[DFT-HSE06] monoclinic hafnium oxide, neutral O vacancy defect (Vac_{O}) (on the site with bonds of Hf 2.04, Hf 2.05, Hf 2.14 Å), q=0 (remark: this method missed its lab check): E_f relative to half a free O2 molecule = 6.57 eV
[CCSD(T) embedded in RPA+] corundum alumina, neutral O vacancy defect (Vac_{O}), q=0 (remark: this method missed its lab check): E_f relative to half a free O2 molecule = 7.75 eV